Computed values

Crystal & Symmetry & Case & Theory & Surface formation energy [J/m2] \\
\hline
Al1 Nb1 O8 Sr4(102) slab & No. 14 & terminated by O over Nb & r2SCAN & 0.86 \\
La2YSi2 & P4/mbm & (100) surface, ending in half a plane of Y over Si & r2SCAN & 1.12 \\
chalcopyrite AgAlSe2 & I-42d & (102) surface, ending in Se over Ag2Al2Se2 & r2SCAN & 0.47 \\
Sc5 Se8(20-1) slab & No. 12 & terminated by a half-occupied layer of Sc over 3 Se & r²SCAN+rVV10 & 0.63 \\
As2Te2Se & R-3m & (0001) surface, ending in Te over As & r²SCAN+rVV10 & 0.18 \\
Au2 Ba5 In1(102) slab & No. 140 & terminated by Au over Ba & r2SCAN & 0.42 \\
Y2PdCuAl4 & Amm2 & (100) surface, ending in half a plane of YCu over Al & r2SCAN & 1.84 \\
F3 In1 Zn1(010) slab & No. 63 & terminated by In over 2 F & r²SCAN+rVV10 & 0.22 \\
Sn4Te3Se & Cmmm & (001) surface, ending in half a plane of Sn2Te2 over Sn2TeSe & r²SCAN+rVV10 & 0.44 \\
Sr-122(001) slab & No. 139 & terminated by a half-occupied layer of Sr over As & r2SCAN & 0.70 \\
In3S4 & Fd-3m & (311) surface, ending in half a plane of In over 3 S & r2SCAN & 0.17 \\
Ca2 O4 Pd1(120) slab & No. 55 & terminated by a half-occupied layer of Pd over O & r2SCAN & 1.53 \\
C4H12N2O10P2V2(001) slab & No. 14 & terminated by a half-occupied layer of H over 2 H and VO & r²SCAN+U+rVV10 & 0.66 \\
Au1 Ga1 O2(11-20) slab & No. 166 & terminated by Au1 Ga1 O2 over Au1 Ga1 O2 & r2SCAN & 1.15 \\
DySe & Fm-3m & (110) surface, ending in half a plane of DySe over DySe & r2SCAN & 0.84 \\
lithium hexafluoroniobate(01-12) slab & No. 148 & terminated by F over 2 F & r2SCAN & 0.14 \\
Y7Rh3 & P63mc & (10-10) surface, ending in Y over 2 Y & r2SCAN & 1.05 \\
Au1 Na1 O14 S4(001) slab & No. 14 & terminated by O over O, S, O, O and O & r2SCAN & 0.17 \\
Si7 Ti10(10-10) slab & No. 162 & terminated by 2 Si over 2 Ti & r2SCAN & 2.16 \\
KOH·4H2O & P21/c & (010) surface, ending in H over H and O & r²SCAN+rVV10 & 0.34 \\
Au3 Mg2 Zn1(100) slab & No. 123 & terminated by a half-occupied layer of Au over Mg2Zn & r2SCAN & 1.21 \\
Ca2MgO3 & P-3m1 & (10-11) surface, ending in half a plane of O over Ca, O and Mg & r2SCAN & 1.28 \\
In6 O12 Te1(21-34) slab & No. 148 & terminated by O over In6TeO10 & r2SCAN & 1.39 \\
FePt2Cu & P4/mmm & (111) surface, ending in FePt2Cu over FePt2Cu & r2SCAN & 1.81 \\